DFT results

## triclinic BeHf4Zr2Cl12 (P-1, triclinic)
HSE06 results
calculated lowest direct bandgap: 1.61 eV

## cubic Ca3Ni3Bi4 (I-43d, cubic), (110) slab
r2SCAN results
remark: on (110), next to Ni
r²SCAN barrier height Eb for dissociative chemisorption of gaseous CH4: 0.91 eV
r2SCAN CH4* dissociation barrier: 1.13 eV
ETS(CH4 dissociation, r²SCAN): 0.91 eV

## monoclinic PbGd8O13 (P21/m, monoclinic)
r2SCAN results
E_form: -3.4 eV per atom

## rhombohedral SrNi7Al8 (R-3m, rhombohedral)
r2SCAN results
cell volume per atom: 14 Å³ per atom

## CsInBr3 (P21/c), (010) surface, against: TiO2
band alignment (HSE06, as a correction to r²SCAN+rVV10) results
remark: about 0.8 eV more on a face of like energy
CBO with respect to rutile TiO2 (HSE06, lowest-energy surface): 0.80 eV

## monoclinic Li2Cu2SiTe3Se (Cm, monoclinic)
r2SCAN results
total magnetic moment per atom: 0.0 Bohr magnetons per atom

## CaRe2O8 (P-3m1), (0001) surface
r2SCAN results
γ_surf: 0.1 J m-2

## Bi2CdO6 (P-31m)
r2SCAN results
calculated band gap: 0.4 eV

## monoclinic RbSr5Cr8P8 (Cm, monoclinic)
HSE06 results
calculated band gap: 0.0 eV

## trigonal Na3AgY4CdF18 (P3, trigonal), (10-10) slab
r2SCAN results
γ_surf: 0.6 J m-2

## triclinic Zn3In3Al4SnSbN12 (P1, triclinic)
r2SCAN results
shear modulus of elasticity: 83 GPa
Young's modulus (Y): 213 GPa

## tetragonal Nb4SiS4 (I4/mcm, tetragonal), (210) slab
PBEsol results
work function: 5.4 eV

## monoclinic Zr7TiNi8BAs7 (Cm, monoclinic)
r²SCAN, from the elastic constants results
polycrystalline longitudinal sound velocity: 5.91 km/s
S-wave velocity VS of the polycrystalline aggregate: 3.17 km/s
ΘD (elastic): 429 K

## tetragonal Zr3Ni4Sn3 (I-4m2, tetragonal), (001) slab, spin-unpolarized
r2SCAN results
γ_surf: 1.7 J m-2

## orthorhombic CdGa2SiN4 (Pmn21, orthorhombic)
HSEsol results
calculated lowest direct bandgap: 3.63 eV
calculated energy gap including spin-orbit interaction: 3.32 eV
ρ: 6.15 g/cm3
formation energy with respect to competing phases: 42 meV per atom

## Y2Ir3Al9 (Cmcm), (100) surface
r2SCAN results
work function: 4.2 eV